Computed values

Pd3TeSe3 (Cm) / SG4 (remark: doubtful: it includes the strain energy of another functional's geometry) / heat of formation -0.31 eV per atom
La2Au (Pnma), (001) facet, 14.1 Å slab / HSE03 / mean density of states in a window of roughly ±0.2 eV centred on E_F 0.908 states/eV per atom
AlBP2 (Pmn21), (100) facet, 8.6 Å slab / MACE-MPA-0 (machine-learned potential) / surface energy σ 0.44 J/m2
CrAl2 (I41/amd), (001) facet, 17.3 Å slab / optB86b-vdW (remark: doubtful: it includes the strain energy of another functional's geometry) / surface energy σ 1.85 J/m2